Computed values

Within r2SCAN meta-GGA, the bcc Mo(110) / Al-terminated Cmmm Al2Ti(001) junction (sequence from the lowest layer up, 14:4 near-coincidence of surface cells, strains within 2.4%, 5° rotation between one crystal's close-packed rows and the next's) (remark: an idealized interface) is found to have a net sheet charge density of the lower Mo (Bader partitioning) of -4.6 e/nm² and a Q_Bader/A of the upper Al₂Ti of 4.6 e/nm².